| Crystal | Symmetry | System | Theory | Remark | Result |
|---|---|---|---|---|---|
| indium antimonide-I | - | indium-site titanium (Ti_In) | r2SCAN+rVV10 | - | QTAIM charge of the Ti atom with the defect in the +1 charge state 1.38 e; QTAIM charge of the Ti atom with the defect in the 0 charge state 1.32 e |
| the reaction Ti(N(CH3)2)3(NH2)(Cp)* + H* → Ti(N(CH3)2)2(NH2)(Cp)* + HN(CH3)2* on N/Ti-terminated TiN(100) | - | - | optB88-vdW//rev-vdW-DF2 | the same calculation in rev-vdW-DF2 missed its lab check; the saddle is only one stage's, and another may be higher; DFT didn't follow the whole path | activation energy relative to the separately adsorbed reactants 0.99 eV |
| free-standing HfO2 slab (parent phase: polar orthorhombic Pca21, orientation: (010), cation layers: 6) | - | P ∥ c, 2 HF(ads) per face, 26 Å² cell | r2SCAN+rVV10 | the same calculation in HSE06 missed its lab check; sensitive to the arrangement of H; the k-mesh can miss a band edge | ionization energy from the bulk VBM averaged over both surfaces 7.88 eV |
| amorphous In-Ga-Zn oxide (In:Ga:Zn = 1:1:2) | - | Zn atom (bonded to 4 O at 1.90 to 2.05 Å), defect-free, quenched sample 3 | r2SCAN with semicore states | such values missed their lab check; a learned potential made the glass | nuclear quadrupole coupling constant C_Q of ⁶⁷Zn -18.8 MHz |
| interstitial hydrogen in amorphous indium gallium zinc oxide (In:Ga:Zn = 1:1:4) | - | structure 5, 156 atoms per cell | DD-PBE0 + transition-state theory with r2SCAN prefactors | a learned potential made the glass; the activation energy is too high, to judge by measurements | activation energy E_a for diffusion of the defect with charge +1 between 100 and 400 °C 1.39 eV; log10 of the Arrhenius prefactor of the diffusivity in cm²/s for charge +1 between 100 and 400 °C -0.3 |
| cleavage of the IrFCl–F bond in gas-phase IrF2Cl | - | - | ωB97M-V//ωB97X-D3(BJ) | not checked against measurements | bond cleavage energy at 0 K 3.26 eV |
| reaction Ir(EtCp)(chd)* → Ir(cyclo[C(CHCH3)CHCHCHCH])(chd)* + H* on Ir(111) precovered with 5.0 O per nm² | - | 1.61 nm² cell, chd: 1,3-cyclohexadiene | harmonic transition-state theory on r2SCAN+rVV10//rev-vdW-DF2 | the same calculation in rev-vdW-DF2 missed its lab check on clean surfaces' barriers; an adsorbed state may be short-lived; may be too fast, as any rise to the separated fragments isn't counted | log10(k_1/s⁻¹), forward step, T = 200 °C 8.8; log10(k_1/s⁻¹), forward step, T = 300 °C 9.4; log10(k_1/s⁻¹), forward step, T = 400 °C 9.9 |
| 4H-silicon carbide | P6_3mc | complex formed by a silicon monovacancy and silicon-site bismuth (V_Si–Bi_Si), most stable configuration on the diffusion path | r²SCAN | a rival form or path lies close; the supercell may bias an open shell's anisotropy; not checked against measurements | lowest eigenvalue of the elastic dipole tensor in charge state -2, with the Fermi level at the VBM (positive for lattice expansion) -6.5 eV; middle eigenvalue of the elastic dipole tensor, charge state -2, E_F at the valence band maximum (positive for lattice expansion) 13.7 eV; P_max(q = -2, E_F = E_VBM), largest eigenvalue of the elastic dipole tensor (positive = expansion) 19.7 eV |